amorphous ternary oxide containing indium and zinc in a mole ratio of 1 to 5, Zn atom (bonded to 4 O; 2.02 Å from the defect) at an O vacancy (charge +2; the missing O was bonded to 1 In and 3 Zn; nearest metals Zn at 2.0 Å, Zn at 2.2 Å, Zn at 2.5 Å, In at 2.6 Å and In at 3.3 Å) / r²SCAN (remark: such values missed their lab check; a learned potential made the glass) / zinc-67 quadrupolar coupling C_Q: 26.3 MHz / EFG asymmetry parameter η: 0.64
amorphous ternary oxide containing indium and zinc in a mole ratio of 1 to 2, Zn atom (bonded to 4 O; 2.01 Å from the defect) at an O vacancy (charge +2; the missing O was bonded to 4 Zn; nearest metals Zn at 2.0 Å, Zn at 2.1 Å, Zn at 2.3 Å, Zn at 2.5 Å and Zn at 3.5 Å) / r²SCAN (remark: such values missed their lab check; a learned potential made the glass; includes a lasting rearrangement of the glass) / zinc-67 quadrupolar coupling C_Q: 25.8 MHz / EFG asymmetry parameter η: 0.39
amorphous ternary oxide containing gallium and zinc in a mole ratio of 1 to 1, Zn atom (bonded to 4 O; 2.09 Å from the defect) at an O vacancy (charge 0; the missing O was bonded to 2 Ga and 1 Zn; nearest metals Ga at 1.2 Å, Ga at 1.6 Å, Zn at 2.1 Å, Zn at 2.8 Å and Ga at 3.2 Å) / LAK on r²SCAN geometries (remark: such values missed their lab check; a learned potential made the glass) / zinc-67 quadrupolar coupling C_Q: -19.9 MHz
amorphous ternary oxide containing gallium and zinc in a mole ratio of 1 to 5, Zn atom (bonded to 4 O at 1.94 to 2.08 Å), defect-free, quenched sample 4 / r²SCAN (remark: such values missed their lab check; a learned potential made the glass) / zinc-67 quadrupolar coupling C_Q: 22.3 MHz / EFG asymmetry parameter η: 0.33
amorphous In-Ga-Zn-O (In:Ga:Zn = 1:3:6), Zn atom (bonded to 3 O; to 4 O without the defect; 1.80 Å from the defect) at an O vacancy (charge 0; the missing O was bonded to 4 Zn; nearest metals Zn at 1.6 Å, Zn at 1.8 Å, Zn at 1.9 Å, Zn at 2.6 Å and Ga at 3.5 Å) / r²SCAN (remark: such values missed their lab check; a learned potential made the glass) / zinc-67 quadrupolar coupling C_Q: 16.9 MHz / EFG asymmetry parameter η: 0.72